Calculated properties

SnIrMg₂ (#194) by r2SCAN → number of 5d electrons per iridium atom in filled states 8.5, Ir 5d-band center vs. E_F (occupied states) -2.51 eV, number of 5s electrons per tin atom in filled states 1.6, Sn 5s-band center vs. E_F (occupied states) -8.00 eV, number of 5p electrons per tin atom in filled states 3.4, Sn 5p-band center vs. E_F (occupied states) -3.30 eV
Cu₂LuLiF₈ (#97) by r2SCAN+U → number of 5d electrons per lutetium atom in filled states 0.9, VBM-referenced center of mass of the occupied Lu 5d partial DOS -3.19 eV, number of 4f electrons per lutetium atom in filled states 14, VBM-referenced center of mass of the occupied Lu 4f partial DOS -0.62 eV, number of 3d electrons per copper atom in filled states 9.1, VBM-referenced center of mass of the occupied Cu 3d partial DOS -2.23 eV
C6H4BCl3N2Se (C2/m) by r2SCAN+rVV10 → number of 2p electrons per nitrogen atom in filled states 3.6, VBM-referenced center of mass of the occupied N 2p partial DOS -4.85 eV, number of 4p electrons per selenium atom in filled states 3.0, VBM-referenced center of mass of the occupied Se 4p partial DOS -3.90 eV, number of 3p electrons per chlorine atom in filled states 5.3, VBM-referenced center of mass of the occupied Cl 3p partial DOS -2.45 eV
YAu6In (Pmm2) by r2SCAN → number of 4d electrons per yttrium atom in filled states 2.2, Y 4d-band center vs. E_F (occupied states) -3.51 eV, number of 5d electrons per gold atom in filled states 9.7, Au 5d-band center vs. E_F (occupied states) -4.75 eV, number of 5s electrons per indium atom in filled states 1.3, In 5s-band center vs. E_F (occupied states) -6.30 eV